First-principles data

ωB97M-V/C-PCM//B3LYP-D4 gives the H₃PO₄-aided aqueous reaction of water with the SiO₂ model cluster Si(OH)₃-OSi(OH)F₂ that breaks the Si–O bond (3 additional explicit H₂O, etchant at 1 mol L⁻¹, associative reaction path) (remark: this method missed its lab check; the change with temperature is unreliable) a log10 of the per-bond transition state theory rate in s⁻¹ at 80 °C in 1 M etchant of -0.2 and a log10 of the per-bond transition state theory rate in s⁻¹ at 160 °C in 1 M etchant of -0.2.
r²SCAN predicts that an O atom (bonded to 1 In and 2 Ga; 2.96 Å from the defect) at an O vacancy (charge +2; the missing O was bonded to 1 In and 2 Ga; nearest metals Ga at 2.0 Å, Ga at 2.1 Å, In at 2.2 Å, Ga at 3.3 Å and Ga at 3.5 Å) in amorphous InGaO_x (In/Ga = 1/2) (remark: not checked against measurements; a learned potential made the glass; without the cell's charged background, about 0.2 eV higher per unit of positive charge; with the core hole its sign may differ) has an initial-state O 1s core-level binding energy shift relative to the O average in the defect-free film of 0.58 eV and an O 1s binding energy shift without final-state effects, relative to the same atom in the absence of the defect of 0.25 eV.
r²SCAN predicts that Pd-for-Ta substitution in amorphous Ta₃₉Al₁₄N₄₇ (averaged over the different sites) (remark: not checked against measurements; a learned potential made the glass; some hops don't start from their lowest state; sites were chosen for an easy hop of the host's atom) has a migration barrier into a neighboring Ta vacancy of 0.63 eV.
rev-vdW-DF2 gives the ZrSe₂/In₂S₃ heterobilayer with polar α-In₂Se₃-type In₂S₃ (1×1 ZrSe₂ on the tetrahedral side of a 1×1 polar layer strained to match, P toward ZrSe₂) (remark: not checked against measurements) an electrostatic potential difference (top vacuum minus bottom vacuum) of 1.454 V.
r2SCAN+rVV10 gives CF₂ on the clean (001) surface of tetragonal β-Mo₂N-type W₂N (not dissociated, surface concentration 0.68E14 cm-2) (remark: this method missed its lab check; the surface is metastable, as it has a lower form; at best metastable, as a reacted form is lower in r2SCAN+rVV10) an adsorption energy (negative if bound) of -3.09 eV.
HSE06 on r2SCAN geometries gives an O atom (bonded to 1 In and 2 Ga at 1.89 to 2.17 Å) in amorphous InGaO_x (In/Ga = 1/1) (quenched, defect-free, sample ID 8) (remark: such values missed their lab check; a learned potential made the glass; the sign means little, as η is near 1) a ¹⁷O QCC (C_Q) of -4.38 MHz.
ωB97M-V//r2SCAN+rVV10 gives the etch step SOCl2(g) → Cl (on 4 Sr) + SOCl (on 1 O and 3 Sr), with the surface's Ti-O, Sr-O, Sr-O and Sr-O parted (SOCl2 breaking its S-Cl bond) on SrTiO₃(001) (tetragonal phase, SrO termination, no adsorbates) (1.21 nm² slab cell) (remark: not checked against measurements) a reaction energy ΔEr from the isolated reactants to the product of -5.25 eV.
DD-PBE0 on HSE06 geometries predicts that a S–vacancy defect pair (S_P–v_P) in InP (charge +1, spin 1/2, about C1 symmetry, nucleus: S with 3 In at 2.58 to 2.61 Å, part of the defect, 6.27 Å from the atom with the most spin) (remark: this charge is never the stable one; the isotropic part lacks core polarization) has a ³³S Fermi contact hyperfine coupling of 25.0 MHz and a ³³S anisotropic hf interaction constant b (A_parallel = a_iso + 2b) of 1.04 MHz.
DD-r2SCAN gives a missing Zn atom (v_Zn) in ZnSe (lowest formation energy configuration for each q) (remark: not checked against measurements) a relaxation volume at charge -2, Fermi level at the top of the valence band of -11.9 Å3, a relaxation volume in charge state -2 with the Fermi level at the conduction band minimum of -34.3 Å3, a dE_f/dε_∥ ((001) biaxial strain, tension positive, charge state -2, EF = E_VBM) of 41 meV/% and a formation energy change per unit tensile strain under [110] uniaxial stress, q = -2, EF at the valence band maximum of 21 meV/%.
HSE predicts that a Ca–Sc defect pair (Ca_Ga–Sc_Ga) in GaN (charge 0, spin 1/2, about C1 symmetry, nucleus: Ca with 4 N at 2.19 to 2.25 Å, part of the defect, 2.25 Å from the atom with the most spin) (remark: the isotropic part lacks core polarization) has a ⁴³Ca hyperfine tensor eigenvalue of smallest absolute value of -6.31 MHz, a principal ⁴³Ca hyperfine coupling of middle magnitude of -6.40 MHz and a largest principal ⁴³Ca hyperfine interaction constant by absolute value of -27.9 MHz.
LAK with a full core hole on r2SCAN geometries predicts that an O atom (of a hydroxyl; neighbours Zn at 1.98 Å (which has 4 O), Zn at 2.02 Å (4 O), Zn at 2.03 Å (4 O); H at 1.008 Å; 1.01 Å from the defect) at interstitial H (charge +1; as a hydroxyl; nearest metals Zn at 2.4 Å, Zn at 2.5 Å, Zn at 2.5 Å, Zn at 2.6 Å and Zn at 2.6 Å) in amorphous GaZnO_x (Ga/Zn = 1/5) (remark: such values missed their lab check; a learned potential made the glass) has an O K-edge absorption onset shift relative to the same atom without the defect of 2.19 eV and a change in oxygen K-edge X-ray absorption centroid energy from that of the same atom without the defect of 1.03 eV.
DD-PBE0 + transition-state theory with r2SCAN prefactors gives interstitial H in amorphous InGaZnO4 (168-atom sample no. 6) (remark: a learned potential made the glass; the activation energy is too high, to judge by measurements) a defect diffusivity at 100 °C in charge state +1, as log10(D in cm²/s) of -19.2, a defect diffusivity at 200 °C in charge state +1, as log10(D in cm²/s) of -15.5, a defect diffusivity at 300 °C in charge state +1, as log10(D in cm²/s) of -13.0 and a defect diffusivity at 400 °C in charge state +1, as log10(D in cm²/s) of -11.3.
rev-vdW-DF2 gives a bilayer of boron phosphide on MoSSe (Se-Mo-S from the bottom) in AbA Bc stacking (stacking listed bottom to top, anions in uppercase, layers strained to a common in-plane lattice constant) (remark: not checked against measurements) a vacuum-aligned VBM (upper-side vacuum) of -5.341 eV and a CBM energy referenced to the top-surface vacuum level of -4.510 eV.
r²SCAN gives Cl trapped at a vacancy of C in TiC [No. 225] (6 Ti and 12 C around the chlorine atom) a shortest Cl-Ti interatomic distance of 2.36 angstrom, a shortest Cl-C interatomic distance of 3.07 angstrom and a Cl offset from the closest perfect-lattice C position (a vacancy) of 0.00 angstrom.
HSE gives a Sc–Ti defect pair (Sc_Hf–Ti_Hf) in o-HfO₂ [No. 29] (charge 0, spin 1/2, about C1 symmetry, nucleus: O with 1 Ti at 2.03 Å and 2 Hf at 2.08 to 2.16 Å, 2.56 Å from the atom with the most spin) (remark: a lower, rearranged state exists; the electron may be partly the host's own) an isotropic part of the ¹⁷O hyperfine tensor of -10.2 MHz, a uniaxial hyperfine constant b of the oxygen-17 nucleus (A∥ = a + 2b) of -11.1 MHz, a CQ(¹⁷O) of -1.67 MHz, a η of 0.64, a Voronoi atomic spin population ρ of 0.064 electrons and a PAW-sphere s spin population of the atom of 0.002 electrons.
r2SCAN on r2SCAN+rVV10 geometries gives a C atom (in C7H9; bonded to 2 H and 2 C) of the adsorbed product of the step Ru(EtCp)2 → Ru(EtCp)* + EtCp* on p(2×2)-O/Ir(111) (0.25 ML, fcc hollow) (areal coverage of 0.98 per square nanometer) (remark: the product may have lower forms) a Bader charge on C in the ground state of 0.03 e, a final-state partial charge on C from Bader analysis, including the charge of the core hole of -1.10 e and a ΔN_Bader of the adsorbate (core-hole state minus ground state, overestimates charge transfer) of 0.68.
harmonic transition-state theory on rev-vdW-DF2 gives the reaction Rh(C2H4)2(Cp)* + H* → Rh(C2H4)2* + CpH* on Rh(100) (remark: this method missed its lab check on barriers; an adsorbate's ring lies on the surface, and has nearly left its metal; the path may rise further; the barrier may be far too high, as the path may not begin at the reactant's lowest pose; only an estimate, as no saddle converged) a log10 of the forward rate constant in s⁻¹ at 200 °C, per site at unit coverages of 2.2, a log10 of the forward rate constant in s⁻¹ at 300 °C, per site at unit coverages of 4.0 and a log10 of the forward rate constant in s⁻¹ at 400 °C, per site at unit coverages of 5.3.
r2SCAN molecular dynamics gives the recoil ejection of Ge from the surface of Ge(100)-(2×1), with one Cl on each dimer atom (kick along the outward normal to the Ge atom, which has 4 Ge-Ge bonds to the surface and lies 3.28 Å below the highest atom, 1.28 nm² cell at 0 K, one trajectory after a recoil of 10.42 eV) a force pulling the Ge atom back toward the surface at 100.35 fs of 0.84 eV/Å, a force pulling the Ge atom back toward the surface at 120.03 fs of 0.84 eV/Å, a force pulling the Ge atom back toward the surface at 141.93 fs of 1.00 eV/Å, a force pulling the Ge atom back toward the surface at 171.52 fs of 0.93 eV/Å, a force pulling the Ge atom back toward the surface at 202.78 fs of 0.65 eV/Å and a force pulling the Ge atom back toward the surface at 238.51 fs of 0.36 eV/Å.
DD-PBE0 on HSE06 geometries gives Cr substituting for Si (Cr_Si) in sinoite (Si₂N₂O) (charge -1, spin 3/2, about C1 symmetry, nucleus: Cr with 1 O at 1.84 Å and 3 N at 1.91 to 1.92 Å, part of the defect and with the most spin) a Voronoi atomic spin population ρ of 2.778 electrons.
ωB97M-V/SMD//B3LYP-D4 gives aqueous Si-N scission of Si(OH)₂F-NHSiH₃ (SiN cluster model) by 2 HF (3 more waters included explicitly, 1 mol dm⁻³ etchant with its components already associated, proceeds associatively) (remark: this method missed its lab check; ωB97M-V's Si-N barriers are far below those from measured etch rates) a ΔG‡ component at 25 °C from the electronic energy in vacuum of -24.0 kJ mol⁻¹, a ΔΔG‡_solv (continuum model, 25 °C) of -7.6 kJ mol⁻¹, a ZPE contribution to ΔG‡ at 25 °C of 15.7 kJ mol⁻¹, a thermal enthalpy contribution to ΔG‡ at 25 °C of -0.7 kJ mol⁻¹ and a −TΔS contribution to ΔG‡ at 25 °C of 56.4 kJ mol⁻¹.
rev-vdW-DF2 predicts that CH₃NCH₂ on Al-terminated Al₃Ti(110) with 11.4 C atoms per nm² preadsorbed (slab cell with a surface area of 1.4 nm²) (remark: the surface itself rearranges; may include a further rebuilding of the surface) has an adsorption-induced work function shift Δφ of -0.31 eV and a top harmonic vibrational frequency of the adsorbed species of 2949 1/cm.
r2SCAN+rVV10//rev-vdW-DF2 predicts that NO adsorbate on Al/Cu-terminated η2-CuAl(001) slab (axes b < c < a) (remark: the same calculation in rev-vdW-DF2 missed its lab check on binding energies) has an adsorption Gibbs free energy ΔG_ads(T, p) at T = 200 °C and p = 10 Pa, harmonic approximation of -1.35 eV, an adsorption Gibbs free energy ΔG_ads(T, p) at T = 300 °C and p = 10 Pa, harmonic approximation of -1.10 eV and an adsorption Gibbs free energy ΔG_ads(T, p) at T = 400 °C and p = 10 Pa, harmonic approximation of -0.84 eV.
B3LYP-D4/C-PCM gives the transition state in the aqueous cleavage of the Si-Cl bond of Si(SiH3)3-Cl (a cluster model of silicon after a halogen's etch) by acid hydrolysis with H3O⁺ (6 further explicit waters, etchant at 1 mol/L, direct path with no adduct; at this point: Si-O forms, Si-Cl breaks and H transfer) a length of the Si–Cl bond to the leaving group of 2.655 angstrom, a magnitude of the imaginary vibrational frequency of 619 1/cm, a length of the forming Si–O bond of 1.852 angstrom and a bond angle between the attacking and departing groups of 178 degrees.
DD-r2SCAN gives Pb substituting for Zn (Pb_Zn) in ZnO (net magnetization 0 μB (q = +2), 1 μB (q = +1)) (remark: such values missed their lab check) a lattice relaxation energy in charge state +2, starting from the relaxed structure of charge state +1 of 0.96 eV, a Huang–Rhys S of the final charge state +2 after a vertical transition at the geometry of charge state +1 of 19, an effective phonon energy ħΩ in charge state +2, along the +2/+1 configuration coordinate of 48 meV, a lattice relaxation energy in charge state +1, starting from the relaxed structure of charge state +2 of 0.91 eV, a Huang–Rhys S of the final charge state +1 after a vertical transition at the geometry of charge state +2 of 20 and an effective phonon energy ħΩ in charge state +1, along the +2/+1 configuration coordinate of 42 meV.
binary-encounter-Bethe (BEB) theory on G0W0 levels//ωB97X-D3(BJ) predicts that gaseous Ga(acac)3 (name: tris(acetylacetonato)gallium) (remark: not checked against measurements) has a Maxwellian-averaged ionization rate coefficient at an electron temperature of 2 eV of 1.5e-15 m³/s, a Maxwellian-averaged ionization rate coefficient at an electron temperature of 3 eV of 1.1e-14 m³/s, a Maxwellian-averaged ionization rate coefficient at an electron temperature of 5 eV of 6.6e-14 m³/s and a Maxwellian-averaged ionization rate coefficient at an electron temperature of 10 eV of 3.4e-13 m³/s.
r2SCAN+rVV10 gives the reaction O(surface) + 2 HF(g) → 2 F(surface) + H2O(g) on rearranged form of amorphous Al2O3 with F, after replacing 5.4 O per nm² by 2 F each (1.11 nm² cell) (remark: not checked against measurements; a rebuilt layer, which a real surface needn't reach; one patch of a glass that a learned potential made) an average reaction energy from 3.6 per nm² to this coverage of -1.77 eV.
r2SCAN+rVV10 predicts that the reaction La-O + H2O → La-OH + H-O of one molecule with one La-O bond in amorphous La2O3 (mean over 2 typical bonds) (remark: this method missed its lab check on reaction energies; a learned potential made the glass; the search is unsure in glasses with a metal; many such bonds gave no path; at some sites the attacked bond doesn't fully break; at some sites the search may have missed a lower form) has a reaction energy ΔE referenced to the isolated molecule and the bare glass, negative if favorable of -1.14 eV.
r²SCAN gives a Zn atom (bonded to 4 O; 3.12 Å from the defect) at interstitial H (charge -1; as H on metal; nearest metals Zn at 1.7 Å, Zn at 1.9 Å, In at 2.3 Å, Zn at 2.5 Å and Zn at 3.1 Å) in amorphous mixed oxide of indium, gallium and zinc in the atomic proportions 5:1:6 (remark: such values missed their lab check; a learned potential made the glass; usually not the lowest form at this charge; includes a lasting rearrangement of the glass) a ⁶⁷Zn NQCC (C_Q) of -14.2 MHz and a quadrupole asymmetry parameter η of 0.29.
RPBE//rev-vdW-DF2 predicts that the reaction MoOCl₄* + H* → MoOCl₃* + HCl* on Si-terminated Mo₃Si(110) precovered with 14.8 H per nm² (slab cell with a surface area of 1.35 nm²) (remark: the barrier may be too high, as the path starts above the reactants' lowest state; the layer rearranges into a higher form than its reference, and a lower one may exist; the clean surface's value is doubtful; the barrier may be too low, as DFT didn't follow the whole path) has a ΔΔE_TS (covered − clean, each vs. gas phase) of 1.22 eV.
r²SCAN gives the 11 O atoms (those within 4 Å of the defect) at an O vacancy holding one H (charge -1; as H on metal; the missing O was bonded to 2 In and 1 Ga; nearest metals Ga at 1.9 Å, In at 2.2 Å, In at 2.3 Å, In at 3.0 Å and In at 3.6 Å) in amorphous In-Ga oxide (In:Ga = 2:1) (remark: not checked against measurements; a learned potential made the glass; it may ionize in a larger cell; metals trap two of the electrons, and in HSE06 such forms are almost never as stable as charge +1; includes a lasting rearrangement of the glass; without the cell's charged background, about 0.2 eV higher per unit of positive charge) a site-averaged initial-state O 1s CLBE shift relative to the same sites without the defect of 0.06 eV.
HSE06 on r2SCAN geometries gives an extra Mo atom in amorphous As2Se3 (charge +4, Fermi level at mid-gap, mean over cells' lowest sites) (remark: not checked against measurements; a learned potential made the glass; the guest binds to a flaw of the glass in some cells) a solution energy with a gas-phase Mo atom as reference of -2.73 eV.
r2SCAN+rVV10 predicts that the etch step (*O)3Si(OH) + HF(g) + H2O(g) → (*O)2SiF(OH) + *OH + H2O(g) (HF breaking the Si-O back bond, with H2O as the proton's relay) on amorphous SiO₂ (4.1 OH/nm²) (initial d(Si–O) = 1.60, 1.63, 1.64, 1.64 Å at one Si site, 1.45 nm² supercell) (remark: not checked against measurements; one patch of a glass that a learned potential made; one site of one small amorphous model; the surface is metastable, as it has a lower form) has a coadsorption energy of the two molecules before reaction (negative = bound) of -1.45 eV, an E_rxn, isolated reactants to isolated products of 0.01 eV, an energy of the separated products relative to the separated reactants, at the most favourable site found of -1.68 eV and an energy of the adsorbed products relative to the separated reactants, before desorption of -0.72 eV.